{"compound": "the gas-phase reaction Ti(N(CH3)2)4 + cyclo[NHSiH2NHSiH2] → Ti(NHSiH2NHSiH2N(CH3)2)(N(CH3)2)3", "system": "second reactant: a molecular model of a silazane ring of two Si; surface modeled: silicon nitride", "method": "PW6B95-D3(BJ)//ωB97X-D3(BJ)", "remark": "not checked against measurements; a structure keeps a stray imaginary mode", "reaction enthalpy at 298 K [kJ/mol]": -112.8}
{"compound": "Zn_6/InP(110) (clean surface)", "system": "most stable configuration found, no reaction with the surface", "method": "rev-vdW-DF2", "remark": "the same calculation in r2SCAN+rVV10 missed its lab check; the intact adatom is only metastable; the flat form isn't level", "binding energy per atom against isolated adatoms (positive if bound) [eV]": 0.00, "energy to detach one atom as an isolated adatom [eV]": 0.13}
{"compound": "monoclinic (P21/c) HfO2 with Eu on 12.5% of the cation sites and compensating vacancies on 3.12% of the O sites", "system": "stress-free, one quasi-random Hf28Eu4O62 cell", "method": "HSE06 on r²SCAN+rVV10 geometries", "remark": "not checked against measurements; 4f levels left out", "theoretical band gap (counting any defect levels) [eV]": 5.3}
{"compound": "amorphous indium zinc oxide with an atomic In:Zn ratio of 1:5", "system": "O atom (bonded to 2 In and 1 Zn at 1.91 to 2.13 Å), non-defective cell, melt-quench realization 5", "method": "r2SCAN", "remark": "such values missed their lab check; a learned potential made the glass", "quadrupole coupling C_Q of ¹⁷O [MHz]": 4.36, "field-gradient asymmetry η": 0.54}
{"compound": "wurtzite-structure AlN containing 4.17 at.% beryllium and 4.17 at.% silicon relative to total cations", "system": "zero pressure, single Al44Be2Si2N48 SQS realization, lowest switching path found with all atoms free to move independently, 48 f.u.", "method": "PBEsol", "remark": "not checked against measurements", "switching barrier [meV per formula unit]": 86.7}
{"compound": "non-crystalline Ga2O3", "system": "one Ar atom, site of lowest insertion energy in one supercell, nearest atom of the unperturbed glass 2.62 Å from its center, tightest contact Ar–O 2.85 Å", "method": "PBE0-D3(BJ) on r²SCAN+rVV10 geometries", "remark": "not checked against measurements; a learned potential made the glass", "solution energy (from the free gas, negative if bound) [eV]": 0.31}
{"compound": "Ti2AlC", "space_group": "P63/mmc, No. 194", "system": "Mn+1AXn-type layered structure", "method": "r2SCAN", "Bader charge of C (on the site beside 6 Ti) [e]": -2.04, "Bader charge of Ti (on the site beside 3 C) [e]": 1.42, "Bader charge of Al (on the site beside 6 Ti and 6 Al) [e]": -0.80}
{"compound": "Al(acac)(CH3)2(ads) → Al(CH3)2(ads) + acac(ads) on Pt(111)", "system": "acac: acetylacetonate", "method": "harmonic transition-state theory on r²SCAN+rVV10//rev-vdW-DF2", "remark": "the same calculation in rev-vdW-DF2 missed its lab check on barriers; a bond is so stretched that an adsorbate may be little more than its pieces; a reactant or product has no intact minimum; further bonds break past the saddle", "log10 of the forward rate constant in s⁻¹ (200 °C)": 6.3, "log10 of the forward rate constant in s⁻¹ (300 °C)": 7.8, "log10 of the forward rate constant in s⁻¹ (400 °C)": 8.8}
{"compound": "reaction Co(tmeda)Cl2* → Co(tmeda)Cl* + Cl* on Co/Si-terminated CoSi2(110)", "system": "tmeda: tetramethylethylenediamine", "method": "RPBE//rev-vdW-DF2", "activation barrier from the adsorbed reactant [eV]": 0.04, "energy of the transition state relative to the gas-phase reactant [eV]": -0.03}
{"compound": "*SiClI2 → *SiI2 + *Cl on Mo5Si3(110) (Si-terminated)", "method": "rev-vdW-DF2", "Cl-Si distance in the transition state (breaking bond) [Å]": 2.34, "magnitude of the transition state's imaginary frequency (rigid slab) [cm-1]": 9, "net Bader charge on the adsorbate in the transition state [e]": -0.47, "zero-point correction to the forward barrier [eV]": 0.00}
{"compound": "M-phase (P21/c) ZrO2 (-111) film with 6 layers of metal ions and vacuum on both sides", "system": "2×1 cell with bare faces: 1 Si substituted for Zr, 89 Å² cell, dopant layer = 2nd cation layer from the surface", "method": "LDA on r²SCAN+rVV10 geometries", "remark": "not checked against measurements", "solution energy (taking up α-cristobalite and giving off monoclinic ZrO2) [eV per Si]": 1.864, "change on doping in the vacuum-level step (face near the dopants minus far face) [eV]": -0.06}
{"compound": "wurtzite AlN", "space_group": "P63mc", "system": "Ni on Al's site, charge -1, spin 1, about Cs symmetry, nucleus: Al with 4 N at 1.89 to 1.90 Å, 4.95 Å from the atom with the most spin", "method": "HSE06", "remark": "the isotropic part lacks core polarization", "isotropic ²⁷Al hyperfine coupling a [MHz]": 1.50, "axial ²⁷Al hyperfine coupling b (A∥ = a + 2b) [MHz]": 0.33}
{"compound": "reaction Ir(CH2CHCH2)(CO)3(g) + 1/4 N2H4(g) → Ir(s) + 3/2 C2H2(g) + 3 CO(g) + 3/2 H2(g) + 1/4 N2(g)", "method": "RPBE//rev-vdW-DF2", "remark": "this method missed its lab check, putting depositions too far uphill", "electronic reaction energy [eV]": 4.93, "reaction free energy with each gas at 1 bar (200 °C) [eV]": 1.03, "reaction free energy with each gas at 1 bar (300 °C) [eV]": 0.34, "reaction free energy with each gas at 1 bar (400 °C) [eV]": -0.36}
{"compound": "the reaction Al(CH3CH(CH2)CH3)3* → Al(CH3CH(CH2)CH3)2* + CH3CH(CH2)CH3* on Al-terminated RuAl(100) precovered with 6.2 CO per nm²", "system": "1.61 nm² cell", "method": "harmonic transition-state theory on RPBE//rev-vdW-DF2", "remark": "the layer rearranges into a higher form than its reference, and a lower one may exist; an adsorbed state may be short-lived; the barrier may be far too high, as the path may not begin at the reactant's lowest pose; only an estimate, as no saddle converged; may be too fast, as any rise to the separated fragments isn't counted; the reactant is unbound in this method, so this means little", "log10 of the forward rate constant in s⁻¹ (200 °C)": -2.2, "log10 of the forward rate constant in s⁻¹ (300 °C)": 0.5, "log10 of the forward rate constant in s⁻¹ (400 °C)": 2.4}
{"compound": "C_i near the SiO2/4H-SiC(0001) and (000-1) interfaces (structure model 3)", "system": "0.6 Å into the amorphous SiO2 from interface 2, the C face, (000-1), of 4H-SiC against SiO2, bonded to 1 C + 1 O at charge +2, bonded to 1 C + 1 H + 2 Si at charge -2, Fermi level at the VBM of 4H-SiC, against graphite", "method": "HSE06", "remark": "one site in one model; includes a wider rearrangement of the stack; the defect moves or rebonds away from this site; not checked against measurements", "formation energy (charge -1) [eV]": 5.68}
{"compound": "tetragonal strontium titanium trioxide", "space_group": "I4/mcm, No. 140", "system": "Cd(Ti) defect, M_tot = 1 μ_B at q = -1, M_tot = 0 μ_B at q = -2", "method": "HSE06 + one-dimensional multiphonon theory", "remark": "one charge is never the lowest (negative U); depends on the cell's size; may include a distortion of the host itself; such values missed their lab check badly, and real capture can be far faster", "direct multiphonon capture cross-section at 300 K (electron capture at charge -1) [cm²]": 1.2e-20, "direct multiphonon capture cross-section at 150 K (electron capture at charge -1) [cm²]": 1.2e-21, "direct multiphonon capture cross-section at 450 K (electron capture at charge -1) [cm²]": 6.8e-20, "direct multiphonon capture coefficient at 300 K (electron capture at charge -1) [cm³/s]": 1.4e-13, "activation energy of the capture cross-section near 300 K (electron capture at charge -1) [eV]": 0.11}
{"compound": "zinc blende Si0.5Ge0.5", "space_group": "F-43m, No. 216", "system": "(Sb(Si) + O(i)) complex, an ordered alloy, charge -1, Cs symmetry, local vibrational mode: the 6th highest of 8, mostly of atoms other than the defect's O", "method": "r2SCAN", "share of the mode's kinetic energy (on a Si 1.75 Å from the defect's O, the higher in share of 2 such)": 0.26, "share of the mode's kinetic energy (on a Si 1.75 Å from the defect's O, the lower in share of 2 such)": 0.26, "share of the mode's kinetic energy (on a nearby Ge)": 0.05}
{"compound": "amorphous In-Ga-Zn oxide (In:Ga:Zn = 1:2:1)", "system": "O atom (neighbours Ga at 1.84 Å (which has 3 O), Ga at 1.88 Å (5 O), Zn at 2.01 Å (4 O), Zn at 2.49 Å (5 O); 4.88 Å from the defect) at an O vacancy holding one H (charge 0; as H on metal; the missing O was bonded to 1 In and 2 Ga; nearest metals Ga at 1.8 Å, Ga at 2.3 Å, Ga at 3.1 Å, In at 3.4 Å and Ga at 3.5 Å)", "method": "LAK on r²SCAN geometries", "remark": "not checked against measurements; a learned potential made the glass; this form is never the stable one in HSE06", "isotropic ¹⁷O hyperfine coupling [MHz]": -82.0, "principal ¹⁷O hyperfine value (smallest in size) [MHz]": -67.0, "principal ¹⁷O hyperfine value (middle in size) [MHz]": -68.0, "principal ¹⁷O hyperfine value (largest in size) [MHz]": -111}
{"compound": "bond scission in SiH3N(CH3)2* to give N(CH3)2* and SiH3* on Si-terminated Mo3Si(110) with a pre-existing O adlayer of 16.3 atoms per nm²", "system": "A = 1.35 nm²", "method": "rev-vdW-DF2", "remark": "this method missed its lab check on clean surfaces' barriers; the barrier may be too high, as the path starts above the reactants' lowest state; the surface itself rearranges; counts from the reactant's rearranged layer; the top may be too high, as its layer is in a higher form than the reactant's; the search may have missed a lower arrangement of the layer; may include a further rebuilding of the surface; any barrier to entering the layer is left out", "energy of the transition state relative to the gas-phase reactant [eV]": 0.20}
{"compound": "adsorbed TiF2 on Al-terminated Al3Ti(110) carrying 10.7 pre-adsorbed C per nm²", "system": "A = 1.4 nm²", "method": "rev-vdW-DF2", "remark": "this method missed its lab check on clean surfaces; the surface itself rearranges; the layer rearranges into a lower form than its reference; an adsorbed state may be short-lived; the layer has a lower arrangement that the search missed; may include a further rebuilding of the surface", "formation energy (against Ti(s), HF(g) and H2(g)) [eV]": -6.15, "change in adsorption energy from the clean surface (positive if weaker) [eV]": -2.40}
{"compound": "Ru in place of one Si atom 0.7 Å below the Si/Ti-terminated TiSi(210) surface", "system": "axes b < c < a", "method": "r²SCAN+rVV10 on rescaled rev-vdW-DF2 geometries", "remark": "the same calculation in rev-vdW-DF2 missed its lab check on pure metals", "substitution energy (Ru taken from solid Ru, Si returned to solid Si) [eV]": 1.43, "segregation energy (from the like site 5.0 Å deep, negative if this site is favored) [eV]": -0.15}
{"compound": "baddeleyite-type hafnium(IV) oxide", "system": "vanadium incorporated on the hafnium sublattice, charge +2, spin 1/2, about C1 symmetry, nucleus: O with 3 Hf at 2.14 to 2.20 Å and 1 O at 2.44 Å, with the most spin", "method": "HSE06", "remark": "a lower, rearranged state exists", "isotropic ¹⁷O hyperfine coupling a [MHz]": -49.6, "axial ¹⁷O hyperfine coupling b (A∥ = a + 2b) [MHz]": -117, "quadrupole coupling eQVzz/h of ¹⁷O [MHz]": -12.3, "field-gradient asymmetry η": 0.04, "net spin on the atom (in its Voronoi cell) [electrons]": 0.751, "net s spin on the atom (in its PAW sphere) [electrons]": 0.012}
{"compound": "a shorted capacitor of wurtzite GaN (0001) between Mo-ended MoN(0001) electrodes", "system": "8 cation planes thick, NiAs-type MoN strained to fit the film, single domain", "method": "self-consistent HSE06 on r²SCAN+rVV10 geometries", "remark": "the same calculation in HSE06 missed its lab check; an interface reacted; a band edge is near the Fermi level in r2SCAN+rVV10, so carriers may spill into the film; in GaN, electron barriers came out too high and hole barriers too low; a hybrid is unreliable in the metal", "electron barrier (interface that the polarization points away from) [eV]": 0.24, "electron barrier (interface that the polarization points toward) [eV]": 0.93, "hole barrier (interface that the polarization points away from) [eV]": 3.00, "hole barrier (interface that the polarization points toward) [eV]": 2.30}
{"compound": "amorphous InGaZnO4 of low density (4.75 g/cm³)", "system": "O atom (bonded to 2 In and 1 Zn; 2.97 Å from the defect) at an O vacancy (charge 0; the missing O was bonded to 2 In and 1 Ga; nearest metals Ga at 1.4 Å, In at 2.0 Å, In at 2.0 Å, Ga at 3.1 Å and Zn at 3.1 Å)", "method": "LAK on r²SCAN geometries", "remark": "such values missed their lab check; a learned potential made the glass", "quadrupole coupling C_Q of ¹⁷O [MHz]": 4.44}
{"compound": "OH-terminated α-cristobalite SiO2(101), 4.9 single SiOH/nm²", "system": "reaction O-SiMe3* + Zr(NMe2)4 → O-Zr(NMe2)3* + SiMe3(NMe2) (inhibitor's displacement; following O-H* + SiMe3(NMe2) → O-SiMe3* + HNMe2; the grafted Si is bonded to one O of the surface), surface supercell of 1.63 nm²", "method": "RPBE//r²SCAN+rVV10", "remark": "not checked against measurements; a barrierless path may exist; includes a rearrangement after desorption; the saddle may be that of another motion", "overall barrier (largest rise from any state to a later one, desorption included) [eV]": 3.45}
{"compound": "H_i near the a-Al2O3/1L-MoS2 interface", "system": "0.4 Å deep on the ML MoS2 side of interface 2, +1 charge state bonded to 1 O, -1 charge state bonded to 1 Al", "method": "HSE06+D3(BJ)", "remark": "one site in one model; shallow levels aren't counted; its depth differs with its charge", "stable charge with the Fermi level at the VBM of monolayer MoS2 [e]": 1, "stable charge with the Fermi level at the CBM of monolayer MoS2 [e]": -1}
{"compound": "gaseous AlMe3(OMe2)", "system": "name: (dimethyl ether)trimethylaluminium", "method": "binary-encounter-Bethe (BEB) theory on Hartree-Fock orbitals with an ωB97M-V threshold", "remark": "this method missed its lab check", "peak total electron-impact ionization cross section [Å²]": 19.7}
{"compound": "OH⁻-induced Si-O bond cleavage of the Si(CF3)(OH)2-OSiH3 cluster (low-k film or silane monolayer model) in aqueous solution", "system": "3 additional explicit H₂O, etchant at 1 mol L⁻¹, associative reaction path", "method": "ωB97M-V/SMD//B3LYP-D4", "remark": "this method missed its lab check; the change with temperature is unreliable", "Gibbs energy barrier at 80 °C (largest rise from the reactants or any minimum reached first) [kJ/mol]": 50.0, "log10 of the Eyring rate per bond in s⁻¹ (80 °C, 1 mol/L of etchant)": 5.5}
{"compound": "Ga–O bond cleavage in GaCl2(H2O)-OGa(OH)2(H2O) (a cluster model of Ga2O3) by HF together with H3O⁺ in aqueous solution", "system": "3 more waters included explicitly, 1 mol dm⁻³ etchant with its components already associated, metal first takes up the new ligand", "method": "ωB97M-V/SMD//B3LYP-D4", "remark": "this method missed its lab check; includes the metal's uptake of water; the metal may hold too few waters; forms with a further bridge, which can be much lower, were left out", "Gibbs energy of the reactant complex relative to the separated reactants (25 °C) [kJ/mol]": -50.6, "Gibbs energy of the first transition state relative to the separated reactants (Ga-F forms, 25 °C) [kJ/mol]": -35.1, "Gibbs energy of the intermediate relative to the separated reactants (with the bond whole and a new group other than water on the metal, 25 °C) [kJ/mol]": -56.3, "Gibbs energy of the product complex relative to the separated reactants (25 °C) [kJ/mol]": -45.2}
{"compound": "p(2×1)-O/Mo(110) with O at 0.5 ML in 3-fold hollow sites", "system": "one impact of a neutral 35 eV Ar atom, incident along the normal, on a line that passes 0.97 Å from Mo 0.1 Å below the top and 1.70 Å from Mo at the top, slab at 0 K", "method": "r²SCAN molecular dynamics", "remark": "one trajectory, not a mean", "kinetic energy of the atoms that stay (at the run's end, after 362 fs) [eV]": 7.18, "gain in potential energy (at the run's end, after 362 fs) [eV]": 10.26, "energy carried off by the damping that stands for the surrounding solid (at the run's end, after 362 fs) [eV]": 9.37}
{"compound": "gaseous ZrCp(OH)3", "system": "name: (cyclopentadienyl)trihydroxozirconium", "method": "binary-encounter-Bethe (BEB) theory on G0W0 levels//ωB97X-D3(BJ)", "remark": "not checked against measurements", "total electron-impact ionization cross section at 70 eV [Å²]": 22.7, "total electron-impact ionization cross section at 100 eV [Å²]": 22.4, "total electron-impact ionization cross section at 200 eV [Å²]": 18.2, "total electron-impact ionization cross section at 500 eV [Å²]": 10.9, "total electron-impact ionization cross section at 1000 eV [Å²]": 6.68}
{"compound": "reaction Si3H8* → SiH3SiHSiH3* + H* on Si-terminated IrSi(011) (axes b < a < c) precovered with 4.4 PF3 per nm²", "system": "A = 1.57 nm²", "method": "harmonic transition-state theory on r²SCAN+rVV10//rev-vdW-DF2", "remark": "the same calculation in rev-vdW-DF2 missed its lab check on clean surfaces' barriers; an adsorbate has partly split", "log10 of the backward rate constant in s⁻¹ (300 °C, per site at unit coverages)": -5.5}